DFT (r2SCAN) run on Ti5VC3 in Cmmm finished: lattice constant a = 7.110 Å, lattice constant b = 20.85 Å, lattice constant c = 3.096 Å
DFT (r2SCAN) run on stannite-type Cu2ZnSnSe4, arsenic atom occupying a copper lattice site, 1 out of 10 finished: lattice constant a = 5.766 Å, lattice constant c = 11.47 Å, mean distance from the doped site to its 4 nearest neighbours = 2.629 Å, change in volume per atom = 3.061 %